Computed values

LDA gives cubic Co2Si (dicobalt silicide) [Fm-3m] a net magnetic moment of 0.08 μB per atom. SCAN predicts that Li2H2SeO5 [P21] (-2.4% uniaxial strain along [001]) has a theoretical smallest direct gap of 4.679 eV. WC predicts that Fe6Co5Ni [Cmmm] (+1% biaxial strain in the (001) plane) has a net magnetic moment of 2.17 μB per atom. LDA gives monoclinic Br2 Fe1 Ni1 P2 [Pm] (-3.6% (001) biaxial strain) a density of states within about 0.2 eV of the Fermi level of 0.594 states/eV per atom.